First-principles data

mBEEF gives Mg3Cu3Ge (R-3m, rhombohedral) a density of states N(E) averaged over approximately EF ± 0.2 eV of 0.321 states/eV per atom. r2SCAN predicts that Mg2Hg2SSeTe2 (Cmm2, orthorhombic) has an electron effective mass m* of 0.11 m₀. MS-B86bl predicts that CaMg2S3 (Immm, orthorhombic) has an E_form of -1.65 eV/atom. r2SCAN+rVV10 gives Na2PbGeTeSe3 (Cm, monoclinic) a hole effective mass (harmonic mean over directions) of 0.684 m₀ and an alloy formation enthalpy from the Cm parent compounds Na2PbGeSe4 and Na2PbGeTe4 of 0.421 meV atom⁻¹. r2SCAN gives BeCd2ZnTe4 (I-4) an E_form of -0.53 eV/atom. LDA predicts that VZnSe2 (P-4m2, tetragonal) (fixed VMnSe2 cell) has a density of states N(E) averaged over approximately EF ± 0.4 eV of 1.105 states/eV per atom and a maximum atom-resolved spin moment of 0.000 Bohr magnetons. HSE06 predicts that Sn2C (Fm-3m) has a lowest optical phonon frequency at Γ (imaginary shown as negative) of -119.5 cm⁻¹. r2SCAN+D3(BJ) gives NaPVO4 (I-4, tetragonal) a magnetic moment per atom of 0.43 μB per atom. r2SCAN50 gives HgAs2S4 (C2/m, monoclinic) a calculated direct gap Eg,dir of 4.444 eV. LDA predicts that TiRuRhIn (F-43m, cubic) has an E_form of -0.57 eV/atom. HSE06 gives Mo4SnGeC2 (P-6m2) a density of states N(E) averaged over approximately EF ± 0.2 eV of 0.452 states/eV per atom. HSE06 gives SrLu2S2H4 (I4/mmm, tetragonal) (under uniaxial strain of +1% in the [100] direction, other dimensions fixed) a calculated direct gap Eg,dir of 2.750 eV, an energy relative to the unstrained structure of 0.727 meV atom⁻¹ and a σ (uniaxial, tension positive) of 1.577 GPa. r2SCAN gives Pt2Ni4AlGe5 (I4/mmm, tetragonal) a density of states N(E) averaged over approximately EF ± 0.4 eV of 0.404 states/eV per atom. r2SCAN predicts that Ba4TeO3 (Pm-3m, cubic) (remark: doubtful: the cell and its end members may not have kept one structure) has an alloy formation enthalpy from the Fm-3m parent compounds BaO and BaTe of 556.2 meV atom⁻¹. r2SCAN predicts that Ag2VPO6 (C2/m, monoclinic) (under biaxial strain of +2% in the (010) plane) has a first-shell V bond distance (max.) of 1.692 angstrom and a strain perpendicular to the (010) plane of -0.972 %. r2SCAN+D3(BJ)-ATM gives SbTaO4 (Pnc2) (remark: doubtful) an electron effective mass m* of 2.05 m₀.